Computed values

Calculations on the Bi(Sn) defect in monoclinic Sn2SrSe3 (No. 12) (sublattice concentration 1/10) with optB88-vdW yield a theoretical widest DOS gap near the Fermi level E_F of 0.514 eV and a theoretical electronic gap between occupied and empty levels of 0.000 eV.
Calculations on Ba substituting for La in orthorhombic LaGaO3 (Pnma) (1 in 8) with r2SCAN meta-GGA yield a theoretical widest DOS gap near the Fermi level E_F of 4.143 eV and a theoretical electronic gap between occupied and empty levels of 0.000 eV. As measured, undoped LaGaO3 (orthorhombic perovskite, Pnma) has a band gap of 4.4 eV.